DFT results

HCl-mediated Y–O bond scission in the Y2O3 model cluster Y(OH)2(H2O)-OY(OH)2(H2O) in water, 3 extra explicit H2O, [preassociated etchant] = 1 M, via initial coordination of the entering group to the metal by ωB97M-V/C-PCM//B3LYP-D4 (remark: this method missed its lab check; includes the metal's uptake of water; the metal may hold too few waters; forms with a further bridge, which can be much lower, were left out) -> ΔG of the intermediate vs. separated reactants (bond intact, new ligand other than H2O on the metal, 25 °C) -213.4 kJ/mol, ΔG(separated reactants → product complex) at 25 °C -159.3 kJ/mol
the aqueous cleavage of the W-O bond of WO2(OH)-OWO2OH (a cluster model of WO3) by H3PO4, 3 further explicit waters, etchant at 1 mol/L, a path on which the metal first binds the new group by ωB97M-V/SMD//B3LYP-D4 (remark: this method missed its lab check; includes the metal's uptake of water; the metal may hold too few waters; forms with a further bridge, which can be much lower, were left out) -> ΔG of the intermediate vs. separated reactants (bond intact, new ligand other than H2O on the metal, 25 °C) -50.9 kJ/mol, Gibbs free energy of TS2 (W–O bond cleavage) relative to the separated reactants at 25 °C -0.8 kJ/mol, ΔG(separated reactants → product complex) at 25 °C -21.8 kJ/mol